Relaxed structures from a DFT study of these cases:
- diethylzinc adsorbed on a full inhibitor layer of aniline (bound by aniline + OH* → C6H6N* + H2O; 4.2 per nm²) on amorphous HfO2 with 6.7 OH per nm²
- the reaction O-H* + ZnEt2 → O-ZnEt* + C2H6 (ZnEt2 = diethylzinc) at a full inhibitor layer of aniline (bound by aniline + OH* → C6H6N* + H2O; 4.2 per nm²) on amorphous HfO2 with 6.7 OH per nm²
- the reaction [C6H5N]H* + ZnEt2 → [C6H5N]ZnEt* + C2H6 (ZnEt2 = diethylzinc) at a full inhibitor layer of aniline (bound by aniline + OH* → C6H6N* + H2O; 4.2 per nm²) on amorphous HfO2 with 6.7 OH per nm²
- diethylzinc adsorbed on a full inhibitor layer of aniline (bound by aniline + OH* → C6H6N* + H2O; 4.2 per nm²), less one molecule per cell, on amorphous HfO2 with 6.7 OH per nm²
- the reaction O-H* + ZnEt2 → O-ZnEt* + C2H6 (ZnEt2 = diethylzinc) at a full inhibitor layer of aniline (bound by aniline + OH* → C6H6N* + H2O; 4.2 per nm²), less one molecule per cell, on amorphous HfO2 with 6.7 OH per nm²
- the reaction [C6H6N]* + ZnEt2 → Et* + [C6H6N]ZnEt (ZnEt2 = diethylzinc) at a full inhibitor layer of aniline (bound by aniline + OH* → C6H6N* + H2O; 4.2 per nm²), less one molecule per cell, on amorphous HfO2 with 6.7 OH per nm²

They can include metastable forms and reference structures, such as a clean host or a free molecule. Learned potentials proposed many of the starting structures, and made any amorphous part.

A slab (C28H44Hf28N4O59Zn), relaxed in r2SCAN+rVV10 with the first 49 atoms held:
164
Lattice="11.0452 0 0 -0.3012 10.8186 0 0 0 30" pbc="T T F"
H 3.936 6.808 6
O 4.147 7.473 6.655
H 0.503 1.544 7.021
H 2.618 3.776 7.005
O 1.034 0.885 7.479
O 1.971 3.436 7.627
H 6.892 8.544 7.691
O 1.544 9.102 7.87
O 9.528 8.735 8.066
Hf 3.057 7.979 8.209
H 4.377 10.627 8.22
O 2.018 6.307 8.3
O 4.565 9.685 8.312
O 6.901 8.257 8.61
Hf -0.088 9.996 8.559
O 10.165 4.413 8.75
Hf 2.333 1.742 8.914
O 4.261 1.958 8.916
Hf 1.026 4.792 8.981
H 6.879 6.044 8.958
O 9.872 0.572 9.287
O 6.962 5.309 9.578
O 7.571 2.533 9.751
Hf 8.725 8.243 9.782
O 1.72 0.124 9.932
Hf 5.617 9.168 10.042
O 1.548 3.061 10.13
Hf 8.717 4.309 10.109
O 3.958 7.954 10.117
Hf 5.618 2.347 10.356
O 9.403 6.454 10.389
O 10.53 9.066 10.431
O 5.564 0.263 10.567
Hf 8.797 1.012 10.78
O 7.66 9.826 10.836
O 0.983 5.385 10.872
O 5.046 4.194 10.951
O 6.887 7.56 10.973
O 9.74 2.813 11.216
Hf 6.206 5.764 11.69
O 1.466 8.172 11.661
Hf 0.733 10.249 11.7
Hf -0.152 6.857 11.828
Hf 0.517 3.438 11.92
O 7.726 4.499 11.956
O 4.279 2.079 12.061
O 6.846 1.814 12.203
Hf 3.387 7.977 12.179
O 5.192 9.052 12.168
O 9.966 0.19 12.262
O 4.169 6.12 12.346
O 0.999 1.496 12.365
O 2.791 10.19 12.535
Hf 5.148 0.296 12.636
O 10.277 5.025 12.584
Hf 4.03 3.968 12.818
O 9.393 8.104 12.786
Hf 7.361 8.69 12.762
O 2.063 3.982 13.176
O 6.738 6.881 13.473
O 6.684 10.458 13.523
Hf 7.474 3.14 13.578
O 5.798 4.31 13.612
O 0.439 9.916 13.721
O 0.394 6.851 13.883
Hf 10.785 1.073 13.996
O 3.018 8.14 14.241
O 8.854 1.74 14.287
O -0.052 3.153 14.265
O 4.43 0.097 14.538
Hf 10.225 5.127 14.561
Hf 10.132 8.611 14.724
O 8.29 4.679 14.837
Hf 2.228 10.108 14.776
O 3.88 2.846 14.939
O 7.915 8.739 14.878
O 6.519 1.912 15.004
H 5.74 4.911 14.988
O 1.589 1.211 15.123
O 3.196 5.275 15.103
Hf 7.909 0.146 15.178
Hf 1.896 3.327 15.175
Hf 1.907 6.85 15.313
Hf 7.473 6.64 15.386
O 9.62 10.526 15.356
O 9.49 6.82 15.564
O 0.721 5.077 15.849
O 0.929 8.616 15.825
O 5.844 5.345 15.91
Hf 4.883 1.449 15.967
O 6.541 0.134 16.732
H 4.058 9.863 16.731
N 3.248 10.485 16.816
Hf 4.112 4.858 16.92
H 7.474 3.306 16.951
O 2.415 3.668 17.186
O 2.832 6.625 17.208
N 6.987 7.347 17.306
H 9.39 8.521 17.269
H 6.295 10.357 17.501
N 4.956 2.833 17.719
H 6.14 6.944 17.702
H 0.902 9.546 17.763
Zn 1.08 4.829 17.924
C 8.677 8.985 17.94
C 7.362 3.163 18.02
H 2.863 7.214 17.97
C 7.41 8.393 18.096
C 2.821 10.395 18.183
H 4.145 2.633 18.307
H 9.934 5.888 18.32
H 9.431 3.508 18.432
H 0.199 7.019 18.498
C 1.57 9.888 18.544
H 10.026 10.539 18.512
C 6.099 2.888 18.554
C 9.059 10.085 18.693
H 5.758 5.124 18.819
N 4.827 5.544 18.775
C -0.148 6.029 18.826
C 8.459 3.291 18.862
H 4.966 0.375 18.953
C 6.568 8.945 19.087
H 5.586 8.511 19.243
C 3.683 10.81 19.206
H 1.409 1.825 19.289
H 0.27 3.136 19.622
C 8.228 10.597 19.683
H 2.483 6.45 19.765
C 5.969 2.751 19.941
C 1.207 9.793 19.885
C 6.987 10.004 19.882
C 4.613 6.156 19.998
C 1 2.458 20.078
H 2.693 3.831 20.101
H 0.233 9.389 20.141
C 8.324 3.154 20.239
H 8.838 0.628 20.275
C 10.7 6.024 20.336
H 4.983 2.581 20.361
C 3.348 6.613 20.4
C 3.315 10.717 20.54
H 6.667 5.969 20.611
H 9.968 6.782 20.639
H 10.33 5.063 20.695
H 6.322 10.379 20.652
H 0.448 1.812 20.765
C 7.069 2.885 20.773
C 2.092 3.235 20.796
H 9.184 3.245 20.888
H 0.581 6.228 20.874
C 5.68 6.315 20.904
C 2.069 10.211 20.887
H 4.309 0.221 21.31
H 2.773 2.557 21.314
H 1.684 3.926 21.536
C 3.169 7.203 21.644
H 6.941 2.791 21.845
H 2.177 7.534 21.928
H 1.78 10.136 21.928
C 5.491 6.909 22.138
C 4.232 7.363 22.522
H 6.337 7.02 22.808
H 4.081 7.823 23.491

A slab (C26H38Hf28N4O59Zn), relaxed in r2SCAN+rVV10 with the first 49 atoms held:
156
Lattice="11.0452 0 0 -0.3012 10.8186 0 0 0 30" pbc="T T F"
H 3.936 6.808 6
O 4.147 7.473 6.655
H 0.503 1.544 7.021
H 2.618 3.776 7.005
O 1.034 0.885 7.479
O 1.971 3.436 7.627
H 6.892 8.544 7.691
O 1.544 9.102 7.87
O 9.528 8.735 8.066
Hf 3.057 7.979 8.209
H 4.377 10.627 8.22
O 2.018 6.307 8.3
O 4.565 9.685 8.312
O 6.901 8.257 8.61
Hf -0.088 9.996 8.559
O 10.165 4.413 8.75
Hf 2.333 1.742 8.914
O 4.261 1.958 8.916
Hf 1.026 4.792 8.981
H 6.879 6.044 8.958
O 9.872 0.572 9.287
O 6.962 5.309 9.578
O 7.571 2.533 9.751
Hf 8.725 8.243 9.782
O 1.72 0.124 9.932
Hf 5.617 9.168 10.042
O 1.548 3.061 10.13
Hf 8.717 4.309 10.109
O 3.958 7.954 10.117
Hf 5.618 2.347 10.356
O 9.403 6.454 10.389
O 10.53 9.066 10.431
O 5.564 0.263 10.567
Hf 8.797 1.012 10.78
O 7.66 9.826 10.836
O 0.983 5.385 10.872
O 5.046 4.194 10.951
O 6.887 7.56 10.973
O 9.74 2.813 11.216
Hf 6.206 5.764 11.69
O 1.466 8.172 11.661
Hf 0.733 10.249 11.7
Hf -0.152 6.857 11.828
Hf 0.517 3.438 11.92
O 7.726 4.499 11.956
O 4.279 2.079 12.061
O 6.846 1.814 12.203
Hf 3.387 7.977 12.179
O 5.192 9.052 12.168
O 9.962 0.188 12.265
O 4.173 6.126 12.346
O 0.991 1.496 12.354
O 2.786 10.197 12.54
Hf 5.151 0.296 12.641
O 10.281 5.03 12.596
Hf 4.033 3.964 12.816
O 9.404 8.104 12.805
Hf 7.374 8.687 12.762
O 2.063 4.001 13.156
O 6.745 6.884 13.475
O 6.698 10.456 13.508
Hf 7.476 3.147 13.568
O 5.805 4.325 13.6
O 0.432 9.912 13.726
O 0.402 6.844 13.903
Hf 10.779 1.073 13.989
O 3.013 8.137 14.243
O 8.855 1.751 14.289
O -0.045 3.158 14.265
O 4.452 0.04 14.553
Hf 10.233 5.129 14.579
O 8.296 4.686 14.834
Hf 10.138 8.619 14.758
Hf 2.224 10.108 14.777
O 3.886 2.823 14.853
O 7.921 8.745 14.892
O 6.505 1.9 14.962
H 5.724 4.934 14.97
O 1.598 1.218 15.067
Hf 1.91 3.331 15.144
O 3.184 5.261 15.103
Hf 7.901 0.152 15.167
Hf 1.914 6.854 15.325
Hf 7.474 6.643 15.39
O 9.617 10.539 15.377
O 9.492 6.819 15.578
Hf 4.868 1.46 15.934
O 0.712 5.067 15.911
O 5.832 5.362 15.893
O 0.95 8.632 15.852
O 6.531 0.137 16.717
H 7.503 3.267 16.789
N 3.12 10.656 16.849
Hf 4.121 4.863 16.93
H 3.849 9.964 17.041
O 2.479 3.607 17.125
H 0.935 0.765 17.241
O 2.893 6.646 17.185
N 6.967 7.326 17.314
H 9.522 8.052 17.535
H 6.32 10.397 17.513
N 5.02 2.849 17.685
H 6.078 6.996 17.681
C 7.447 3.108 17.858
Zn 1.118 4.686 17.935
H 2.931 7.204 17.971
C 2.827 0.203 18.083
C 1.535 0.736 18.141
H 9.548 3.357 18.148
C 7.472 8.319 18.13
C 8.839 8.648 18.13
H 4.242 2.626 18.309
C 6.207 2.869 18.459
C 8.594 3.173 18.633
N 4.691 5.472 18.861
H 10.402 9.846 18.943
H 5.537 4.93 19.038
C 6.638 9.041 19.01
C 9.339 9.639 18.959
H 5.589 8.763 19.076
H 10.128 5.339 19.233
C 3.558 0.119 19.277
C 1.024 1.221 19.338
H 4.256 10.515 19.26
H 0.017 1.627 19.352
C 0.153 5.472 19.412
H 0.315 6.556 19.353
H 2.465 6.825 19.631
C 6.149 2.714 19.849
C 7.149 10.031 19.842
C 8.502 10.347 19.817
C 4.558 6.353 19.923
C 8.533 3.031 20.016
C 3.37 7.058 20.181
H 5.186 2.551 20.321
H 9.2 0.301 20.462
C 3.032 0.585 20.474
C 1.766 1.158 20.512
H 6.48 10.555 20.516
C 7.303 2.802 20.617
H 9.429 3.109 20.617
H 6.562 6.02 20.632
C 0.539 4.951 20.798
C 5.636 6.561 20.805
H 0.417 3.868 20.871
H 1.583 5.16 21.036
C 3.29 7.971 21.226
H 3.621 0.498 21.38
H 1.36 1.533 21.443
H 2.357 8.498 21.392
H -0.073 5.406 21.584
H 7.234 2.696 21.694
C 5.543 7.46 21.852
C 4.375 8.191 22.063
H 6.399 7.606 22.501
H 4.307 8.896 22.882

A slab (C28H44Hf28N4O59Zn), relaxed in r2SCAN+rVV10 with the first 49 atoms held:
164
Lattice="11.0452 0 0 -0.3012 10.8186 0 0 0 30" pbc="T T F"
H 3.936 6.808 6
O 4.147 7.473 6.655
H 0.503 1.544 7.021
H 2.618 3.776 7.005
O 1.034 0.885 7.479
O 1.971 3.436 7.627
H 6.892 8.544 7.691
O 1.544 9.102 7.87
O 9.528 8.735 8.066
Hf 3.057 7.979 8.209
H 4.377 10.627 8.22
O 2.018 6.307 8.3
O 4.565 9.685 8.312
O 6.901 8.257 8.61
Hf -0.088 9.996 8.559
O 10.165 4.413 8.75
Hf 2.333 1.742 8.914
O 4.261 1.958 8.916
Hf 1.026 4.792 8.981
H 6.879 6.044 8.958
O 9.872 0.572 9.287
O 6.962 5.309 9.578
O 7.571 2.533 9.751
Hf 8.725 8.243 9.782
O 1.72 0.124 9.932
Hf 5.617 9.168 10.042
O 1.548 3.061 10.13
Hf 8.717 4.309 10.109
O 3.958 7.954 10.117
Hf 5.618 2.347 10.356
O 9.403 6.454 10.389
O 10.53 9.066 10.431
O 5.564 0.263 10.567
Hf 8.797 1.012 10.78
O 7.66 9.826 10.836
O 0.983 5.385 10.872
O 5.046 4.194 10.951
O 6.887 7.56 10.973
O 9.74 2.813 11.216
Hf 6.206 5.764 11.69
O 1.466 8.172 11.661
Hf 0.733 10.249 11.7
Hf -0.152 6.857 11.828
Hf 0.517 3.438 11.92
O 7.726 4.499 11.956
O 4.279 2.079 12.061
O 6.846 1.814 12.203
Hf 3.387 7.977 12.179
O 5.192 9.052 12.168
O 9.967 0.187 12.264
O 4.171 6.138 12.35
O 1.007 1.496 12.358
O 10.278 5.04 12.592
O 2.781 10.184 12.577
Hf 5.151 0.305 12.653
Hf 4.041 3.952 12.787
O 9.404 8.103 12.807
Hf 7.374 8.697 12.763
O 2.061 4.121 13.152
O 6.743 6.898 13.477
O 6.684 10.468 13.512
Hf 7.423 3.174 13.589
O 5.784 4.383 13.599
O 0.422 9.896 13.734
O 0.403 6.85 13.928
Hf 10.755 1.064 13.989
O -0.047 3.144 14.181
O 8.826 1.77 14.31
O 2.996 8.079 14.258
O 4.444 0.064 14.578
O 3.842 2.793 14.594
Hf 10.246 5.14 14.577
O 8.282 4.709 14.835
Hf 10.126 8.612 14.764
Hf 2.222 10.077 14.768
O 7.919 8.753 14.872
O 6.435 1.948 14.971
O 1.566 1.199 15.07
Hf 1.889 3.337 15.055
Hf 7.862 0.184 15.174
H 5.517 5.116 15.206
O 3.191 5.153 15.427
Hf 7.458 6.642 15.379
Hf 1.914 6.812 15.394
O 9.587 10.543 15.386
O 9.482 6.817 15.587
O 0.753 4.983 15.839
Hf 4.727 1.588 15.891
O 0.956 8.596 15.881
O 5.762 5.526 16.074
O 6.489 0.187 16.716
H 7.555 3.82 16.689
N 3.12 10.661 16.85
O 2.884 2.998 16.931
H 3.925 10.05 17.004
O 3.021 6.837 17.242
H 0.916 0.656 17.267
Hf 4.011 4.901 17.273
N 7.107 7.469 17.316
H 6.11 7.491 17.512
H 6.361 10.517 17.538
H 2.413 2.597 17.678
N 5.277 2.898 17.709
C 7.641 3.49 17.713
H 9.748 7.64 17.689
H 9.661 4.16 17.914
H 2.837 7.436 17.969
C 2.836 0.147 18.088
C 7.763 8.342 18.149
C 1.523 0.643 18.164
C 6.531 2.916 18.34
H 0.775 4.022 18.346
C 9.169 8.345 18.271
H 4.623 2.464 18.368
C 8.826 3.674 18.41
H 6.371 5.5 18.632
H 0.927 5.737 18.645
C 1.192 4.753 19.043
N 5.419 5.62 18.984
H 5.966 9.187 18.974
C 7.053 9.239 18.976
C 2.711 4.591 19.201
C 9.803 9.175 19.181
C 3.572 0.065 19.283
H -0.16 9.144 19.252
H 4.278 10.478 19.259
C 1.01 1.109 19.368
H -0.002 1.497 19.384
H 2.866 3.573 19.615
C 6.679 2.453 19.658
C 8.948 3.272 19.74
H 3.446 7.308 19.802
C 7.697 10.053 19.894
H 0.66 4.635 19.994
H 2.992 5.26 20.029
C 5.48 6.625 20
C 9.081 10.036 20.006
H 5.871 1.887 20.116
C 7.878 2.636 20.349
H 9.869 3.441 20.282
Zn 5.069 4.296 20.404
C 4.372 7.402 20.354
C 3.038 0.509 20.487
C 1.761 1.057 20.538
H 7.524 6.169 20.493
H 7.105 10.686 20.543
H 9.586 10.665 20.727
C 6.652 6.755 20.769
H 3.635 0.435 21.389
H 7.962 2.277 21.369
C 4.429 8.259 21.447
H 1.358 1.428 21.473
H 3.549 8.835 21.706
C 6.702 7.614 21.852
H 4.372 2.56 22.068
C 4.66 3.611 22.163
C 5.588 8.37 22.204
H 2.628 4.381 22.329
H 7.622 7.7 22.417
H 5.594 3.627 22.735
C 3.57 4.403 22.884
H 3.849 5.453 23.003
H 5.623 9.035 23.058
H 3.369 4.003 23.884

A slab (C20H33Hf28N3O59), relaxed in r2SCAN+rVV10 with the first 49 atoms held:
143
Lattice="11.0452 0 0 -0.3012 10.8186 0 0 0 30" pbc="T T F"
H 3.936 6.808 6
O 4.147 7.473 6.655
H 0.503 1.544 7.021
H 2.618 3.776 7.005
O 1.034 0.885 7.479
O 1.971 3.436 7.627
H 6.892 8.544 7.691
O 1.544 9.102 7.87
O 9.528 8.735 8.066
Hf 3.057 7.979 8.209
H 4.377 10.627 8.22
O 2.018 6.307 8.3
O 4.565 9.685 8.312
O 6.901 8.257 8.61
Hf -0.088 9.996 8.559
O 10.165 4.413 8.75
Hf 2.333 1.742 8.914
O 4.261 1.958 8.916
Hf 1.026 4.792 8.981
H 6.879 6.044 8.958
O 9.872 0.572 9.287
O 6.962 5.309 9.578
O 7.571 2.533 9.751
Hf 8.725 8.243 9.782
O 1.72 0.124 9.932
Hf 5.617 9.168 10.042
O 1.548 3.061 10.13
Hf 8.717 4.309 10.109
O 3.958 7.954 10.117
Hf 5.618 2.347 10.356
O 9.403 6.454 10.389
O 10.53 9.066 10.431
O 5.564 0.263 10.567
Hf 8.797 1.012 10.78
O 7.66 9.826 10.836
O 0.983 5.385 10.872
O 5.046 4.194 10.951
O 6.887 7.56 10.973
O 9.74 2.813 11.216
Hf 6.206 5.764 11.69
O 1.466 8.172 11.661
Hf 0.733 10.249 11.7
Hf -0.152 6.857 11.828
Hf 0.517 3.438 11.92
O 7.726 4.499 11.956
O 4.279 2.079 12.061
O 6.846 1.814 12.203
Hf 3.387 7.977 12.179
O 5.192 9.052 12.168
O 9.962 0.183 12.266
O 0.997 1.492 12.35
O 4.179 6.128 12.356
Hf 5.159 0.299 12.648
O 10.287 5.039 12.598
O 2.788 10.191 12.557
Hf 4.047 3.952 12.817
O 9.402 8.105 12.804
Hf 7.379 8.694 12.758
O 2.072 4.026 13.14
O 6.751 6.892 13.481
O 6.702 10.46 13.508
Hf 7.476 3.16 13.569
O 5.809 4.347 13.615
O 0.435 9.906 13.73
O 0.389 6.866 13.918
Hf 10.775 1.068 13.986
O -0.051 3.155 14.206
O 2.984 8.103 14.24
O 8.852 1.761 14.299
O 4.464 0.039 14.564
Hf 10.246 5.152 14.585
O 3.877 2.815 14.774
O 8.292 4.718 14.813
Hf 10.143 8.617 14.758
Hf 2.234 10.091 14.769
O 6.487 1.908 14.944
O 7.929 8.754 14.886
H 5.707 4.976 15.006
O 1.583 1.217 15.062
Hf 1.87 3.347 15.087
Hf 7.894 0.168 15.17
O 3.166 5.196 15.188
Hf 7.473 6.673 15.387
Hf 1.905 6.83 15.378
O 9.614 10.543 15.383
O 9.488 6.831 15.613
O 0.753 5.024 15.849
Hf 4.842 1.51 15.918
O 5.821 5.421 15.923
O 0.947 8.619 15.874
H 7.631 3.541 16.589
O 6.53 0.177 16.721
N 3.114 10.676 16.846
Hf 4.139 4.856 16.962
O 2.666 3.308 17.076
O 3.155 6.808 17.099
H 3.868 10.019 17.061
H 0.841 0.499 17.22
N 6.86 7.446 17.278
H 5.875 7.312 17.482
H 6.319 10.448 17.522
N 5.246 2.937 17.641
H 9.44 8.036 17.592
C 7.655 3.397 17.658
H 9.742 3.853 17.807
H 2.19 3.053 17.876
H 2.991 7.197 17.962
C 2.81 0.273 18.05
C 1.462 0.654 18.092
C 7.386 8.373 18.145
C 8.769 8.636 18.195
H 4.558 2.651 18.34
C 6.477 3.07 18.334
C 8.843 3.576 18.352
C 6.567 9.11 19.032
H 5.503 8.894 19.055
C 9.287 9.591 19.054
H 10.358 9.753 19.065
H 4.616 0.122 19.215
C 3.571 0.422 19.223
C 0.929 1.243 19.233
H 10.93 1.539 19.231
C 3.813 5.166 19.202
H 2.726 5.294 19.333
H 4.23 7.288 19.565
C 6.535 2.896 19.722
C 8.89 3.424 19.734
H 4.045 4.228 19.724
H 5.623 6.247 19.804
C 4.537 6.301 19.931
C 7.099 10.065 19.891
C 8.463 10.327 19.902
H 5.632 2.633 20.264
H 9.814 3.586 20.276
C 3.025 0.988 20.367
C 1.705 1.427 20.374
C 7.727 3.075 20.411
H 9.176 0.26 20.564
H 6.437 10.611 20.556
H 4.343 6.315 21.009
H 3.639 1.096 21.254
H 1.282 1.884 21.26
H 7.742 2.949 21.488

A molecule (C8H11NZn), relaxed in r2SCAN+rVV10:
21
C8H11NZn
N 0.634 -0.214 -1.255
C 0.915 0.924 -0.528
C 1.964 1.787 -0.884
C 2.231 2.928 -0.143
C 1.469 3.25 0.975
C 0.427 2.402 1.339
C 0.154 1.26 0.604
H 1.256 -0.343 -2.039
H 2.568 1.552 -1.754
H 3.048 3.574 -0.444
H 1.681 4.141 1.551
H -0.18 2.632 2.207
H -0.664 0.609 0.908
Zn -0.719 -1.383 -0.934
C -1.873 -3.622 0.522
C -2.13 -2.627 -0.616
H -1.713 -3.116 1.475
H -2.72 -4.3 0.655
H -0.992 -4.237 0.333
H -2.319 -3.164 -1.552
H -3.039 -2.051 -0.418
